First-principles data

- silicon on the aluminum site near the interface of a-Al2O3 on a-InGaZn4O7, distance to interface 1 = 0.8 Å, in a-Al2O3, O coordination number 4: HISS (remark: one site in one model; shallow levels aren't counted) stable charge q between the valence and conduction band edges of a-InGaZn4O7 1 e
- antipolar orthorhombic (Pbca) Hf0.5Zr0.5O2 with Tb on 6.25% of the cation sites and compensating vacancies on 1.56% of the O sites, stress-free, one quasi-random Hf15Zr15Tb2O63 cell: PBEsol (remark: not checked against measurements) energy above the polar orthorhombic phase (Pca2_1) -9.8 meV per formula unit
- α-cristobalite SiO2(101) with 4.9 single silanols per nm², band of the Si-O stretch of O bonded to Hf and Si (mixed with the Hf-O stretch of O bonded to Hf and Si; one mode per cell) at the reacting site before the step O-HfI3* + H → O-HfI2* + HI (earlier: HfI4 binds at O-H and loses I as HI), 1.6 nm² cell: rev-vdW-DF2 (remark: such values missed their lab check in r2SCAN+rVV10) harmonic vibrational frequency 988 cm^-1
- RuO2(110)-supported Al_3 cluster (bare support), not reacted with the substrate: RPBE (remark: the same calculation in r2SCAN+rVV10 missed its lab check; rests on an intact structure that is metastable against reacting with the surface; the slab's magnetism may be an artefact) E_upright/heaped − E_flat 1.05 eV
- initially bare NiSi(010) surface (Pnma, shortest axis b) at an adsorbed S coverage of 3.5 nm⁻², 1.13 nm² supercell: RPBE//r2SCAN+rVV10 (remark: a rebuilt layer, which a real surface needn't reach; the starting surface has a lower form) work function (WF) 4.73 eV, work-function difference, modified minus unmodified surface 0.19 eV
- bare InP(110), etch step *InF + F2(g) → *InF-F + F (on 1 P), where F is shared with In (F2 splitting its F-F bond; once the site has reacted with 1 F2), 1.47 nm² cell: ωB97M-V//r2SCAN+rVV10 (remark: not checked against measurements; a barrierless path may exist; a higher saddle may lie on the way; a lower path may exist; the saddle covers only a later part of the step; the saddle covers only part of the step) activation barrier in the reverse direction 0.09 eV
- aluminum nitride, gallium-on-aluminum substitution paired with a germanium-on-aluminum substitution, charge 0, spin 1/2, about Cs symmetry, nucleus: Al with 4 N at 1.86 to 1.89 Å, 3.19 Å from the atom with the most spin: HSE06 (remark: this charge is never the stable one) e²qQ/h of ²⁷Al 1.82 MHz, EFG asymmetry (V_xx − V_yy)/V_zz 0.52, Voronoi spin population of the atom 0.015 electrons, PAW-sphere s spin population of the atom 0.002 electrons, local p-channel spin population (PAW-sphere projection) 0.004 electrons, integrated d spin density inside the atomic PAW sphere 0.002 electrons
- amorphous Ga2O3, Ga atom (bonded to 4 O; 3.35 Å from the defect) at an O vacancy holding one H (charge -1; as H on metal; the missing O was bonded to 3 Ga; nearest metals Ga at 1.5 Å, Ga at 1.8 Å, Ga at 2.2 Å, Ga at 3.3 Å and Ga at 3.4 Å): LAK on r2SCAN geometries (remark: such values missed their lab check; a learned potential made the glass; metals trap two of the electrons) ⁷¹Ga quadrupolar coupling constant C_Q -20.5 MHz